Formula & Case & Theory & Remark & ΔΦ (after minus before adsorption) [eV] & ω_max of the adsorbate (harmonic) [cm⁻¹] \\
\hline
ScBr3(ads) on (Al,Sc)-terminated Al3Sc(111) with H preadsorbed at 10.3 nm⁻² & 1.16 nm² surface supercell & rev-vdW-DF2 & - & 0.80 & 262 \\
AlI3 adsorbed on the CH3CH(CH3)O-precovered Al-terminated Al3Ti(110) surface (3.6 CH3CH(CH3)O/nm²) & 1.4 nm² surface supercell & rev-vdW-DF2 & the layer rearranges into a higher form than its reference, and a lower one may exist; an adsorbed state may be short-lived; it may split as it lands & 0.71 & 291 \\
atomic H adsorbed on Al-terminated Al3Ta(110) precovered with 8.6 O per nm² & 1.4 nm² cell & rev-vdW-DF2 & the layer rearranges into a lower form than its reference; an adsorbed state may be short-lived; the layer has a lower arrangement that the search missed; the search may have missed a lower arrangement of the layer & -0.16 & 1511 \\